tetragonal Co3Fe2 (I4/mmm, #139) by r²SCAN+DMFT at 600 K with a fixed double counting -> relative DMFT spectral weight of the magnetic ions at the poorer gap edge (taken as 0 for no gap or a gap set by a wide band) 0.00 %
rhombohedral NiCo (R-3m, #166) by r²SCAN+DMFT at 600 K with a fixed double counting -> relative DMFT spectral weight of the magnetic ions at the poorer gap edge (taken as 0 for no gap or a gap set by a wide band) 0.00 %, mean long-time local moment on cobalt in dynamical mean-field theory 0.69 μ_B
Sr4Ru2O9 (P321) by r²SCAN+DMFT at 600 K -> relative DMFT spectral weight of the magnetic ions at the poorer gap edge (taken as 0 for no gap or a gap set by a wide band) 49 %
1T-vanadium disulfide (P-3m1, #164) by r²SCAN+DMFT at 600 K with a fixed double counting -> relative DMFT spectral weight of the magnetic ions at the poorer gap edge (taken as 0 for no gap or a gap set by a wide band) 0.00 %